DFT results

Sb-doped 4H-SiC (P6₃mc, 3.0×10²¹ cm⁻³, 6.25% of C sites substituted), periodic array of neutral dopants, site beside 4 Si (hexagonal), at the undoped r2SCAN lattice, site symmetry 3m, no spin-orbit coupling | HSE06 on r2SCAN geometries (remark: not checked against measurements; another form is close in energy, and other methods may prefer it; the valence band edge is ill-defined) | calculated mean energy of the lowest minority-spin Sb p level in the gap (above the valence band edge): 0.060 eV | calculated bottom of the lowest minority-spin Sb p level in the gap (above the valence band edge): -0.22 eV | calculated top of the lowest minority-spin Sb p level in the gap (above the valence band edge): 0.12 eV | filling of the lowest minority-spin Sb p level in the gap: 100 % | share on Sb of the lowest minority-spin Sb p level in the gap: 40 %